Q: What does r2SCAN give for the (103) surface of defect chalcopyrite cadmium gallium telluride (I-4)?
A: The surface energy per unit area is 0.38 J/m².

Q: What does r2SCAN give for the (110) surface of yttrium indium oxide (I212121)?
A: The surface energy per unit area is 1.25 J/m².

Task: estimate the r2SCAN result for the (21-31) surface of Ho6WO12 (R-3).
Answer: surface energy per unit area 1.09 J/m²

Q: What does r2SCAN give for the (100) surface of gamma-triphosphorus pentanitride?
A: The surface energy per unit area is 1.69 J/m².

Q: What does r2SCAN give for the (101) surface of Zr4CuAl (I422)?
A: The surface energy per unit area is 1.82 J/m².

Q: What does r2SCAN give for the (104) surface of MnFe3Al4 (P4/mmm)?
A: The surface energy per unit area is 1.60 J/m².

Q: What does r2SCAN+rVV10 give for the (101) surface of KBaPSe4 (Pnma)?
A: The surface energy per unit area is 0.28 J/m².

Task: estimate the r2SCAN+rVV10 result for the (30-1) surface of YSc3O6 (P21/m).
Answer: surface energy per unit area 1.42 J/m²

Q: What does r2SCAN give for the (30-31) surface of D019 Ti3In?
A: The surface energy per unit area is 1.86 J/m².

Q: What does r2SCAN give for the (131) surface of CeRh2Si (Cmcm)?
A: The surface energy per unit area is 1.48 J/m².

Task: estimate the r2SCAN+rVV10 result for the (001) surface of BaIn2Sb4 (Pnma).
Answer: surface energy per unit area 0.45 J/m²

Task: estimate the r2SCAN result for the (001) surface of Mn3Co (Cmcm).
Answer: surface energy per unit area 1.98 J/m²

Task: estimate the r2SCAN+U result for the (100) surface of MgMnCr4O8 (F-43m).
Answer: surface energy per unit area 1.59 J/m²

Q: What does r2SCAN give for the (20-21) surface of Cr2AlC MAX phase (P63/mmc)?
A: The surface energy per unit area is 2.05 J/m².

Task: estimate the r2SCAN+rVV10 result for the (0001) surface of NaSb2Te4 (R-3m).
Answer: surface energy per unit area 0.17 J/m²

Q: What does r2SCAN+rVV10 give for the (100) surface of chalcopyrite ZnSnP2 (I-42d)?
A: The surface energy per unit area is 0.97 J/m².